At the DFT (r2SCAN) level, YZn₂Ge₂ (P3̄m1) shows a mean atomic volume of 20.1 Å^3/atom. According to SevenNet-0 (machine-learned potential), SrZnIn2Sn (I4mm) has a mean atomic volume of 27.5 Å^3/atom. At the DFT (r2SCAN) level, perovskite LaLuO₃ (-1% uniaxial strain along [100]) shows a mean atomic volume of 14.6 Å^3/atom. According to optB88-vdW, delafossite PtCoO₂ has a mean atomic volume of 10.5 Å^3/atom. At the DFT (r2SCAN) level, Fr2Mn2BrCl5 (Amm2) (remark: not the ground state) shows a mean atomic volume of 30.8 Å^3/atom. At the HISS level, ScZrRhCu (F4̄3m) (+2.25% biaxial strain in the (001) plane) shows a mean atomic volume of 17.6 Å^3/atom. According to HSE06+D3(BJ), TiTe₃ (P2₁/m) has a mean atomic volume of 24.7 Å^3/atom. According to DFT (r2SCAN), NaHSe (P2₁/m) has a mean atomic volume of 19.2 Å^3/atom.